## Ni₃PdSi₈ (#221)
r²SCAN results
mass density: 5.088 g/cm^3
mean nearest-neighbour distance: 2.361 Å
a-axis lattice constant: 5.491 Å
average distance from Ni to its 8 nearest neighbors: 2.352 Å
average distance from Pd to its 8 nearest neighbors: 2.457 Å

## Zn₆Se₅O (#6)
r²SCAN results
mass density: 5.380 g/cm^3
mean nearest-neighbour distance: 2.287 Å
a-axis lattice constant: 6.709 Å
b lattice parameter: 3.895 Å
c lattice constant: 9.743 Å
∠(a, c) of the conventional cell: 103.2 degrees

## MgCd₃Se₄ (#215)
r²SCAN results
mass density: 4.988 g/cm^3
mean nearest-neighbour distance: 2.605 Å
a-axis lattice constant: 6.087 Å
average distance from Mg to its 4 nearest neighbors: 2.574 Å
average distance from Cd to its 4 nearest neighbors: 2.657 Å

## SrZn2Cl2F4 (Cm)
r²SCAN results
mass density: 3.920 g/cm^3
mean nearest-neighbour distance: 2.112 Å
a-axis lattice constant: 9.949 Å
b lattice parameter: 4.587 Å
c lattice constant: 7.328 Å
∠(a, c) of the conventional cell: 112.3 degrees

## CaCuAl (#187)
r²SCAN results
mass density: 3.371 g/cm^3
mean nearest-neighbour distance: 2.730 Å
a-axis lattice constant: 4.330 Å
c lattice constant: 3.962 Å
d_min(Cu–any atom): 2.500 Å

## TaNbAl (#107)
r²SCAN results
mass density: 9.589 g/cm^3
mean nearest-neighbour distance: 2.834 Å
a-axis lattice constant: 3.429 Å
c lattice constant: 8.861 Å
mean distance d_avg of the 10 nearest atoms from the Al site: 2.864 Å

## Ga₂InSbTe₆ (#8)
r2SCAN+D3(BJ) results
mass density: 6.043 g/cm^3
mean nearest-neighbour distance: 2.737 Å
a-axis lattice constant: 21.04 Å
b lattice parameter: 4.122 Å
c lattice constant: 7.263 Å
∠(a, c) of the conventional cell: 95.21 degrees

## Ni₂MnCu (#15)
r²SCAN results
remark: not the ground state
mass density: 8.450 g/cm^3
mean nearest-neighbour distance: 2.464 Å
a-axis lattice constant: 5.078 Å
b lattice parameter: 10.12 Å
c lattice constant: 4.400 Å
∠(a, c) of the conventional cell: 124.9 degrees

## zinc blende BeS (#216), (110) in-plane biaxial strain of +2%
r²SCAN results
mass density: 2.286 g/cm^3
mean nearest-neighbour distance: 2.119 Å
shortest center-to-vertex distance in the S coordination polyhedron: 2.119 Å
longest S bond length in the first coordination shell: 2.146 Å
out-of-plane strain ε⊥ for the (110) orientation: -0.842 %
expt.: unstrained BeS (cubic, F-43m): density = 2.36 g/cm³ (298 K)

## Cu₃InGa₂Te₆ (#8)
GGA-PBEsol results
mass density: 6.044 g/cm^3
mean nearest-neighbour distance: 2.571 Å
a-axis lattice constant: 7.404 Å
b lattice parameter: 12.87 Å
c lattice constant: 7.402 Å
∠(a, c) of the conventional cell: 109.5 degrees

## HfCoGa₅ (#123)
r²SCAN results
mass density: 8.871 g/cm^3
mean nearest-neighbour distance: 2.541 Å
a-axis lattice constant: 4.098 Å
c lattice constant: 6.531 Å
mean distance d_avg of the 8 nearest atoms from the Co site: 2.416 Å

## RbBiSe2 (R-3m)
r²SCAN results
mass density: 5.810 g/cm^3
mean nearest-neighbour distance: 3.095 Å
a-axis lattice constant: 4.316 Å
c lattice constant: 24.05 Å
mean distance d_avg of the 6 nearest atoms from the Bi site: 2.979 Å

## HgAg₂SiS₄ (#121)
r²SCAN results
mass density: 5.306 g/cm^3
mean nearest-neighbour distance: 2.296 Å
a-axis lattice constant: 5.572 Å
c lattice constant: 11.54 Å
mean distance d_avg of the 4 nearest atoms from the Hg site: 2.597 Å

## Co3PtSi8 (Pm-3m)
r²SCAN results
mass density: 6.220 g/cm^3
mean nearest-neighbour distance: 2.326 Å
a-axis lattice constant: 5.421 Å
average distance from Co to its 8 nearest neighbors: 2.314 Å
average distance from Pt to its 8 nearest neighbors: 2.452 Å

## Lu₃InS₆ (#146)
r²SCAN results
mass density: 5.910 g/cm^3
mean nearest-neighbour distance: 2.615 Å
a-axis lattice constant: 6.694 Å
c lattice constant: 18.08 Å
mean distance d_avg of the 6 nearest atoms from the Lu site: 2.680 Å

## KTlPb₂Br₆ (#146)
HSE results
mass density: 4.815 g/cm^3
mean nearest-neighbour distance: 3.097 Å
a-axis lattice constant: 8.102 Å
c lattice constant: 20.70 Å
mean distance d_avg of the 6 nearest atoms from the Pb site: 3.038 Å

## LaHf₂NbO₈ (#82)
HSE results
mass density: 8.036 g/cm^3
mean nearest-neighbour distance: 1.998 Å
a-axis lattice constant: 5.263 Å
c lattice constant: 10.70 Å
mean distance d_avg of the 4 nearest atoms from the La site: 2.410 Å

## PbSi₄C₂Ge₃ (#44)
r²SCAN results
mass density: 5.172 g/cm^3
mean nearest-neighbour distance: 2.100 Å
a-axis lattice constant: 3.181 Å
b lattice parameter: 20.06 Å
c lattice constant: 5.650 Å
mean distance d_avg of the 2 nearest atoms from the Pb site: 2.734 Å

## LaCu₂B₂C (#139)
r²SCAN results
mass density: 6.600 g/cm^3
mean nearest-neighbour distance: 1.919 Å
a-axis lattice constant: 3.739 Å
c lattice constant: 10.79 Å
mean distance d_avg of the 4 nearest atoms from the Cu site: 2.240 Å

## TiIrAuCu (#47)
r²SCAN results
mass density: 14.31 g/cm^3
mean nearest-neighbour distance: 2.646 Å
a-axis lattice constant: 3.685 Å
b lattice parameter: 3.799 Å
c lattice constant: 4.151 Å
mean distance d_avg of the 12 nearest atoms from the Au site: 2.745 Å

## Ta₄SiC (#10)
r²SCAN results
mass density: 13.29 g/cm^3
mean nearest-neighbour distance: 2.256 Å
average distance from C to its 6 nearest neighbors: 2.229 Å
average distance from Si to its 6 nearest neighbors: 2.454 Å

## La2C2N4ClF (Pm)
r²SCAN results
mass density: 4.467 g/cm^3
mean nearest-neighbour distance: 1.786 Å
a-axis lattice constant: 5.408 Å
b lattice parameter: 3.896 Å
c lattice constant: 7.307 Å
∠(a, c) of the conventional cell: 95.45 degrees

## CaZnAsN (#129)
r²SCAN results
mass density: 4.693 g/cm^3
mean nearest-neighbour distance: 2.105 Å
a-axis lattice constant: 3.914 Å
c lattice constant: 8.981 Å
mean distance d_avg of the 8 nearest atoms from the Zn site: 2.630 Å

## SnZrS₃Se (#8)
r2SCAN+D3(BJ) results
mass density: 4.447 g/cm^3
mean nearest-neighbour distance: 2.580 Å
a-axis lattice constant: 13.46 Å
b lattice parameter: 3.696 Å
c lattice constant: 6.491 Å
∠(a, c) of the conventional cell: 117.1 degrees

## SbSeO (I4/mmm)
r²SCAN results
mass density: 6.243 g/cm^3
mean nearest-neighbour distance: 2.309 Å
a-axis lattice constant: 3.880 Å
c lattice constant: 15.32 Å
mean distance d_avg of the 4 nearest atoms from the Sb site: 2.292 Å

## BeZn₂Te₃ (#44)
HSE results
mass density: 5.434 g/cm^3
mean nearest-neighbour distance: 2.516 Å
a-axis lattice constant: 4.212 Å
b lattice parameter: 12.65 Å
c lattice constant: 5.996 Å
mean distance d_avg of the 4 nearest atoms from the Be site: 2.468 Å

## Ti₅S₂Se₆Te₂ (#156)
rVV10 results
mass density: 4.952 g/cm^3
mean nearest-neighbour distance: 2.573 Å
a-axis lattice constant: 3.592 Å
c lattice constant: 30.99 Å
mean distance between the Ti site and its first-shell neighbors: 2.576 Å

## ZnHfS₂O (#9)
r²SCAN results
mass density: 6.177 g/cm^3
mean nearest-neighbour distance: 2.148 Å
a-axis lattice constant: 10.14 Å
b lattice parameter: 6.278 Å
c lattice constant: 7.258 Å
∠(a, c) of the conventional cell: 131.1 degrees

## Pb₃HgSnTe₅ (#160)
GGA-PBEsol results
mass density: 8.303 g/cm^3
mean nearest-neighbour distance: 3.133 Å
a-axis lattice constant: 4.481 Å
c lattice constant: 54.47 Å
mean distance d_avg of the 6 nearest atoms from the Hg site: 3.060 Å

## LaY₂TiO (#123)
r²SCAN results
mass density: 5.497 g/cm^3
mean nearest-neighbour distance: 2.595 Å
a-axis lattice constant: 4.701 Å
c lattice constant: 5.203 Å
mean distance d_avg of the 12 nearest atoms from the Ti site: 3.445 Å

## Y₃AgAl₃Si₂ (#189)
r²SCAN results
mass density: 4.749 g/cm^3
mean nearest-neighbour distance: 2.762 Å
a-axis lattice constant: 6.951 Å
c lattice constant: 4.277 Å
mean distance d_avg of the 9 nearest atoms from the Ag site: 2.786 Å

## WInAl₂ (#139)
r²SCAN results
mass density: 8.796 g/cm^3
mean nearest-neighbour distance: 2.825 Å
a-axis lattice constant: 3.996 Å
c lattice constant: 8.340 Å
mean distance d_avg of the 12 nearest atoms from the In site: 2.867 Å